Computed values

Within transition-state theory on HSE06-D3(BJ)//r2SCAN+rVV10, the reaction Ru(PhEt)(Et-chd) → Ru(PhEt)* + Et-chd (Ru(PhEt)(Et-chd) = (1-ethyl-1,4-cyclohexadiene)(ethylbenzene)ruthenium) at a full inhibitor layer of bis(dimethylamino)dimethylsilane (bound by SiMe2(NMe2)2 + H* → SiC4H12N* + C2H7N; 2.1 per nm²) on amorphous SiO2 with 4.1 OH/nm² (1.45 nm² supercell, gas pressure 10 Pa) (remark: not checked against measurements; from a constrained structure, not a true saddle; one patch of a glass that a learned potential made; the slab has a lower form; the true top may be higher; with estimated vibrations) is found to have an Arrhenius parameter Ea for the rate constant from the adsorbed state at 250 °C of 3.03 eV, a log10 of the first-order rate constant for reaction of the adsorbed species, in s⁻¹, at 250 °C of -16.1 and a log10 of the reaction probability at 250 °C of -27.3.